Simulation summary

| Formula | Symmetry | Method | Result |
|---|---|---|---|
| Fe4Li5Na3O12 | C2 | r²SCAN+U | density ρ 3.79 g/cm3; E_hull (compound itself excluded from the hull) 24 meV/atom |
| Ra3AsI3 | C2 | r²SCAN+rVV10 | mean atomic volume 42 Å3/atom |